gas-phase reaction SiH2I2 + CH3SH → SiH2ISCH3 + HI by ωB97X-D3(BJ) => d(Si-I) for the reacting bond of reactant 1 2.41 Å, Si–I Mayer bond order in the first reactant (reacting bond) 1.18, q_Hirshfeld(Si) in the first reactant 0.24 e, R_H–S (reacting bond in reactant 2) 1.34 Å, second-reactant Mayer bond order for the H–S bond that undergoes reaction 0.98
short-circuited TaN(111)/Hf0.5Zr0.5O2(001)/TaN(111) capacitor with a polar Pca2_1 film and Ta-terminated electrodes, single-domain ordered-alloy slab with 10 cation planes, rock-salt-structured TaN strained to match it, abrupt contacts, P = 0 for cubic fluorite by r²SCAN+rVV10 (remark: not checked against measurements) => second in-plane principal strain ε2 of the electrode lattice-matched to the film (tension positive) -2.6 %, higher principal misfit strain in the electrode fitted to the film (+ tensile, − compressive) -2.4 %
tetragonal SrTiO3 (I4/mcm), F on O's site next to Mg on Ti's site, charge 0, spin 1/2, on the O site with 4 Sr and 2 Ti at a mean 2.49 Å, about C1 symmetry by r²SCAN on HSE06 geometries (remark: this charge is never the stable one; some of the distortion may be the host's own) => integrated spin density summed over all F sites 0.00 electrons, integrated spin density summed over all Mg sites 0.00 electrons, integrated spin density summed over all O sites 1.08 electrons, integrated spin density summed over all Sr sites -0.01 electrons, integrated spin density summed over all Ti sites -0.06 electrons
perovskite BaTiO3/BaSnO3 (001) superlattice, 3 and 1 cation planes in turn, stress-free, space group Amm2, pseudocubic axes a ≤ b by PBEsol on r²SCAN+rVV10 geometries (remark: not checked against measurements) => ⟨Z*aa⟩ of Ba 2.81 e, mean Ba BEC along b 2.81 e, average dynamical effective charge of barium in the c direction 2.75 e, ⟨Z*aa⟩ of Ti 5.66 e, mean Ti BEC along b 5.66 e, average dynamical effective charge of titanium in the c direction 6.24 e
amorphous indium magnesium oxide (In:Mg = 5:1 in atomic ratio) with interstitial hydrogen, mean over samples by HISS + transition-state theory with r²SCAN prefactors (remark: a learned potential made the glass; the activation energy is too high, to judge by measurements on In-Ga-Zn oxides) => log10(D [cm²/s]) (q = +1, T = 100 °C) -19.3, log10(D [cm²/s]) (q = +1, T = 200 °C) -15.5, log10(D [cm²/s]) (q = +1, T = 300 °C) -13.1, log10(D [cm²/s]) (q = +1, T = 400 °C) -11.3
Al/Mo co-substituted Pca2₁ HfO2 (Al on 6.25% of cation sites, Mo on 3.12% of cation sites), stress-free, Hf29Al2MoO64 SQS supercell, one configuration by r²SCAN+rVV10 => average AIM (Bader) charge of Al 2.60 e, average AIM (Bader) charge of Hf 2.73 e, average AIM (Bader) charge of Mo 2.86 e, average AIM (Bader) charge of O -1.36 e
Ta at the fcc Cu Σ13(510)[001] STGB, substituted for Cu, areal solute concentration 3.07 atoms/nm² by LAK + Landauer transport (remark: the same calculation in r2SCAN missed its lab check on pure metals' clean boundaries; may not be converged) => added area-specific resistance vs. the undoped boundary 0.347 fΩ m², area-specific resistance 0.462 fΩ m², average probability of electron reflection 34.3 %, Landauer–Büttiker conductance per unit area 0.7407 ×10¹⁵ S/m²
antipolar orthorhombic Pbca Hf0.5Zr0.5O2 with a scandium cation fraction of 12.5% and a compensating oxygen-vacancy concentration of 3.12% of O sites, in-plane cell vectors of the polar phase's (111) plane scaled by 0% biaxial strain, own orientation of lowest energy, one special quasi-random Hf14Zr14Sc4O62 cell by HSE06 on r²SCAN+rVV10 geometries (remark: not checked against measurements) => HOMO energy relative to the polar Pca2_1 film, anion-aligned -0.10 eV, conduction-band offset relative to the polar Pca21 film (anion-aligned) -0.04 eV
sublimation Al2(NMe2)4(Me)2(s) → Al2(NMe2)4(Me)2(g), hypothetical P21/c molecular crystal with the packing of its Ga counterpart, primitive cell with Z = 4, disorder represented by an ordered model by PBE0-D4//rev-vdW-DF2 (remark: the same calculation in rev-vdW-DF2 missed its lab check on differences between like compounds) => molar enthalpy of sublimation at T = 298 K 86.2 kJ mol⁻¹
reaction Sc(cyclo[CCHCHCHCH])(Me-amd)(Cp)* → Sc(Me-amd)(Cp)* + cyclo[CCHCHCHCH]* on Sc/Si-terminated ScSi(010) (axes c < a < b), Me-amd: N,N'-dimethylacetamidinate by optB88-vdW//rev-vdW-DF2 (remark: this method puts whole depositions too far uphill; an adsorbate's ring lies on the surface, and has nearly left its metal) => energy change of the surface reaction, each species adsorbed on its own 0.00 eV
a-In–Ga–Zn–O with cation ratio In:Ga:Zn = 1:3:2, O atom (bonded to 2 Ga and 1 Zn; 3.08 Å from the defect) at an O vacancy with one H 3.8 Å away (charge -1; as H on metal; the missing O was bonded to 3 Ga; the metals nearest to the vacant site are Ga at 1.4 Å, In at 2.1 Å, Zn at 2.4 Å, Ga at 3.3 Å and Ga at 3.4 Å) by HSE06 on r²SCAN geometries (remark: such values missed their lab check; a learned potential made the glass; metals trap two of the electrons, and in HSE06 such forms are almost never as stable as charge +1) => ¹⁷O quadrupolar coupling constant C_Q 6.35 MHz
wurtzite AlN (P63mc), nearest-neighbor Vac_{Al}–S_{N} pair, net magnetization 3 μB (q = +1), 2 μB (q = 0) by r2SCAN meta-GGA (remark: the spin is unsure; such values missed their lab check) => Franck–Condon energy EFC in final charge state +1, from the ground-state geometry of initial charge state 0 0.68 eV, Huang-Rhys parameter for charge state +1, from the relaxed geometry of charge state 0 10, effective harmonic phonon energy of the q = +1 potential energy curve in the +1/0 configuration coordinate diagram 57 meV, Franck–Condon energy EFC in final charge state 0, from the ground-state geometry of initial charge state +1 0.53 eV, Huang-Rhys parameter for charge state 0, from the relaxed geometry of charge state +1 7.5, effective harmonic phonon energy of the q = 0 potential energy curve in the +1/0 configuration coordinate diagram 57 meV